## gas-phase oxidative addition Ru(chd)(CO)2 + H2S → RuH(chd)(SH)(CO)2, chd: 1,3-cyclohexadiene
ωB97X-D3(BJ) results
remark: a species has a lower, rearranged form; the path may end in a higher isomer of the product
interatomic distance of the former S–H bond in the product: 3.97 angstrom
residual S···H Mayer bond order in the product after cleavage of that bond: 0.02
newly formed Ru–S bond distance in the product: 2.46 angstrom
Mayer bond order between the newly bonded Ru and S atoms in the product: 0.85
newly formed Ru–H bond distance in the product: 1.60 angstrom
Mayer bond order between the newly bonded Ru and H atoms in the product: 0.76

## clean (110) surface of molybdenum, band of the C-H stretch of CH3 bonded to Mo and Si (the 3rd highest in wavenumber of 3 such; one mode per cell) at the reacting site after the step SiHMe3 → SiMe3* + H*, lateral cell size 1.1 nm²
r2SCAN+rVV10 results
remark: such values missed their lab check in r2SCAN+rVV10; the product may have lower forms
harmonic frequency: 2589 cm⁻¹
anharmonic wavenumber estimated from a Morse potential: 2459 cm⁻¹
harmonic vibrational frequency upon H-to-D isotopic substitution: 1891 cm⁻¹

## yttrium aluminum nitride (YAl3N4) (space group Cm), Pb_{Al} center, atomically ordered alloy, substitution at the 2a Wyckoff site, 4 neighbouring N atoms, average site–N distance 1.96 Å, atoms exchanged with the pure elements
rev-vdW-DF2 with HSE06 band edges results
remark: not checked against measurements
midgap formation energy: 4.74 eV
favored charge state for the Fermi level at the gap center: 1 e

## reconstructed clean monoclinic HfO2(001) in which each replaced O then gave way to 2 Br, at 2.8 per nm², recoil ejection of HfBr2 from the surface, single trajectory, E_recoil = 11.77 eV, HfBr2 with its bridging ligands kicked collectively along the outward normal, 3 Hf–O + 2 Br–Hf bonds to the surface, Hf depth 2.47 Å below the top atom, cell area 1.06 nm², 0 K, leaving fragment = kicked atoms + ligands still attached − any lost
r2SCAN molecular dynamics results
remark: may be off, as the trajectory didn't conserve energy well
rise of the leaving fragment at t = 20.04 fs: 0.51 angstrom
rise of the leaving fragment at t = 44.04 fs: 1.04 angstrom
rise of the leaving fragment at t = 71.04 fs: 1.53 angstrom
rise of the leaving fragment at t = 104.04 fs: 2.02 angstrom
rise of the leaving fragment at t = 146.04 fs: 2.52 angstrom
rise of the leaving fragment at t = 203.04 fs: 3.01 angstrom

## adsorbed SiHCl3 on Si-terminated Mo3Si(110) carrying 16.3 pre-adsorbed O per nm², simulation cell of 1.35 nm² in the surface plane
rev-vdW-DF2 results
remark: this method missed its lab check on clean surfaces; the surface itself rearranges; the layer rearranges into a lower form than its reference; the search may have missed a lower arrangement of the layer; may include a further rebuilding of the surface
E_ads (negative if bound): -0.40 eV

## gallium phosphide (GaP), S_{P}–N_{P} center, charge 0, spin 1/2, about Cs symmetry, nucleus: Ga with 1 N at 2.03 Å and 3 P at 2.37 to 2.40 Å, 3.33 Å from the atom with the most spin
r2SCAN on HSE06 geometries results
remark: this charge is never the stable one
net unpaired spin inside the atomic Voronoi polyhedron: 0.047 electrons

## one added water molecule, intact or split into two hydroxyls, in amorphous Ga-Zn oxide (Ga:Zn = 5:1), relative to water vapour, EF at the CBM
r2SCAN meta-GGA results
remark: a learned potential made the glass; not checked against measurements, and a related check on crystals missed; without dispersion
σ(E_f) over sites next to voids, two-hydroxyl form, q = 0: 0.38 eV
σ(E_f) over sites next to voids, molecular form, q = 0: 0.37 eV

## amorphous In-Zn oxide (In:Zn = 1:5), In atom (bonded to 5 O; 2.87 Å from the defect) at an O vacancy (charge 0; the missing O was bonded to 2 In and 2 Zn; nearest metals In at 1.7 Å, Zn at 1.9 Å, Zn at 2.1 Å, In at 2.9 Å and Zn at 3.2 Å)
r2SCAN meta-GGA results
remark: not checked against measurements; a learned potential made the glass; it may ionize in a larger cell; with the core hole its sign may differ
In 1s binding energy shift in the initial-state approximation, relative to the In mean in the pristine film: 0.39 eV
initial-state In 1s core-level binding energy shift relative to the same atom in the defect-free structure: 0.08 eV

## zinc oxide (ZnO), Na_{Zn}–N_{O} center, q = +2, S = 1, approximate C1 symmetry
PBEsol on HSE06 geometries results
remark: such values missed their lab check; not corrected for spin contamination; values under 150 MHz may be the supercell's
spin-spin contribution to the zero-field splitting D: 27363 MHz
magnitude of the transverse zero-field splitting from dipolar spin-spin coupling alone: 73 MHz

## beta-gallium oxide, Ir_{Ga} center, charge +2, spin 1, on the Ga site with 6 O at a mean 2.00 Å, about Cs symmetry, nucleus: Ga with 6 O at 1.90 to 2.21 Å, 3.17 Å from the atom with the most spin, mean of 2 alike
PBEsol on HSE06 geometries results
⁶⁹Ga quadrupolar coupling constant CQ: 13.2 MHz
net unpaired spin inside the atomic Voronoi polyhedron: 0.007 electrons

## Nb–O bond cleavage in NbO(OH)2-ONbO(OH)2 (a cluster model of Nb2O5) by HF2⁻ in aqueous solution, 3 additional explicit H₂O, etchant at 1 mol L⁻¹, path starting with binding of the new group at the metal center
ωB97M-V/SMD//B3LYP-D4 results
remark: this method missed its lab check; includes the metal's uptake of water; the metal may hold too few waters; forms with a further bridge, which can be much lower, were left out
ΔG(separated reactants → reactant complex) at 25 °C: -27.4 kJ/mol
Gibbs energy of the Nb–F bond-forming transition state (TS2) at 25 °C measured from the reactants at infinite separation: -48.6 kJ/mol
Gibbs free energy of the second intermediate (bond intact, new non-water ligand on the metal) relative to the separated reactants at 25 °C: -106.3 kJ/mol
Gibbs energy ΔG of the post-reactive complex relative to the reactants at infinite separation (25 °C): -84.4 kJ/mol

## α-cristobalite SiO2(101) with 4.9 NH2 per nm², etch step (*O)3Si(NH2) + HCl(g) → (*O)2SiCl(NH2) + *OH (HCl breaking the Si-O back bond), periodic slab with a lateral area of 1.63 nm²
r2SCAN+rVV10 results
remark: this method missed its lab check on barriers; a higher saddle may lie on the way; a proton is already shared or passed in the adsorbed state; the surface is metastable, as it has a lower form
activation energy Ea with respect to the adsorbed reactant state: 1.84 eV

## bixbyite indium oxide, Na_{i} center, defect charge +1, concentration 1e20 cm⁻³, carrier-phonon scattering not included
r2SCAN + T-matrix and Boltzmann transport results
remark: this method missed its lab check on dopants that give free carriers; the defect's scattering is probably a little low
κ_lat(200 K): 20.3 W m-1 K-1
κ_lat(400 K): 9.08 W m-1 K-1
κ_lat(600 K): 6.10 W m-1 K-1

## ScAl (space group Pm-3m), Mo migration by the vacancy mechanism, on Al's site, paired with a vacancy of Al
PBEsol on r2SCAN geometries results
remark: the same calculation in r2SCAN missed its lab check; the whole cell distorts, so it may depend on the cell's size; an upper bound
Q at fixed vacancy concentration: 2.92 eV

## amorphous In-Ga mixed oxide with a molar In-to-Ga ratio of 1:2, O atom (neighbours Ga at 1.80 Å (which has 4 O), In at 2.09 Å (5 O), In at 2.17 Å (6 O); 2.52 Å from the defect) at an O vacancy holding one H (charge -1; as H on metal; the missing O was bonded to 1 In and 3 Ga; nearest metals Ga at 1.4 Å, Ga at 2.0 Å, Ga at 2.3 Å, In at 3.1 Å and Ga at 3.3 Å)
r2SCAN meta-GGA results
remark: such values missed their lab check; a learned potential made the glass; metals trap two of the electrons, and in HSE06 such forms are almost never as stable as charge +1
¹⁷O quadrupole coupling C_Q (eQV_zz/h): 4.47 MHz
quadrupole asymmetry parameter η: 0.70

## Co replacing Si at the (114)[1-10] STGB in C11b WSi2, segregation site: most compressed Si, boundary area per solute atom = 0.82 nm²
r2SCAN meta-GGA results
remark: not checked against measurements; may not be fully relaxed
ΔE_seg from a substitutional site in bulk WSi2 (negative = attractive): -0.87 eV